DFT results

Calculations on YVO3 in Pnma with r2SCAN+U yield an average self-force constant of Y of 216 N/m, an average self-force constant of V of 332 N/m and an average self-force constant of O of 195 N/m.
With DFT-r2SCAN, we obtain for Na3AlH6 in P21/c an average self-force constant of Na of 40 N/m, an average self-force constant of Al of 222 N/m and an average self-force constant of H of 63 N/m.
Calculations on orthorhombic BaAlF5 in P2_12_12_1, no. 19 with DFT-r2SCAN yield an average self-force constant of Ba of 102 N/m, an average self-force constant of Al of 397 N/m and an average self-force constant of F of 136 N/m.
Calculations on K6Si2O7 in P21/c with DFT-r2SCAN yield an average self-force constant of K of 49 N/m, an average self-force constant of Si of 716 N/m and an average self-force constant of O of 249 N/m.
Calculations on hexagonal LiTcO4·3H2O in P6_3mc, no. 186 with r2SCAN+rVV10 yield an average self-force constant of Li of 56 N/m, an average self-force constant of Tc of 1146 N/m, an average self-force constant of O of 409 N/m and an average self-force constant of H of 277 N/m.
Calculations on tetragonal Ni2MnGa in I4/mmm, no. 139 with DFT-r2SCAN yield an average self-force constant of Ni of 131 N/m, an average self-force constant of Mn of 161 N/m and an average self-force constant of Ga of 140 N/m.
Calculations on monoclinic K3Ho(PO4)2 in P2_1/m, no. 11 with DFT-r2SCAN yield an average self-force constant of K of 53 N/m, an average self-force constant of Ho of 220 N/m, an average self-force constant of P of 1015 N/m and an average self-force constant of O of 319 N/m.
Calculations on monoclinic Y2MgVO6 in P2_1/c, no. 14 with r2SCAN+U yield an average self-force constant of Y of 218 N/m, an average self-force constant of Mg of 196 N/m, an average self-force constant of V of 381 N/m and an average self-force constant of O of 193 N/m.
With DFT-r2SCAN, we obtain for cubic Zr2C in Fd-3m an average self-force constant of Zr of 218 N/m and an average self-force constant of C of 207 N/m.
With r2SCAN+U, we obtain for triclinic CuMnO3 in P-1, no. 2 an average self-force constant of Cu of 181 N/m, an average self-force constant of Mn of 434 N/m and an average self-force constant of O of 229 N/m.
Calculations on Y3In3ZrTe8 in R-3m with r2SCAN+rVV10 yield an average self-force constant of Y of 99 N/m, an average self-force constant of In of 28 N/m, an average self-force constant of Zr of 104 N/m and an average self-force constant of Te of 77 N/m.
Calculations on orthorhombic CaB4S7 in Pmn2_1, no. 31 with DFT-r2SCAN yield an average self-force constant of Ca of 32 N/m, an average self-force constant of B of 248 N/m and an average self-force constant of S of 223 N/m.
With DFT-r2SCAN, we obtain for rhombohedral YScN2 in R-3m, no. 166 an average self-force constant of Y of 243 N/m, an average self-force constant of Sc of 191 N/m and an average self-force constant of N of 164 N/m.
Calculations on Cs3Sr2UTe6 in C2/m with r2SCAN+rVV10 yield an average self-force constant of Cs of 27 N/m, an average self-force constant of Sr of 63 N/m, an average self-force constant of U of 167 N/m and an average self-force constant of Te of 64 N/m.
With r2SCAN+rVV10, we obtain for orthorhombic Ba2LaInS5 in Cmc2_1, no. 36 an average self-force constant of Ba of 74 N/m, an average self-force constant of La of 136 N/m, an average self-force constant of In of 142 N/m and an average self-force constant of S of 91 N/m.
Calculations on monoclinic SrGeS2 in Pm, no. 6 with DFT-r2SCAN yield an average self-force constant of Sr of 80 N/m, an average self-force constant of Ge of 117 N/m and an average self-force constant of S of 94 N/m.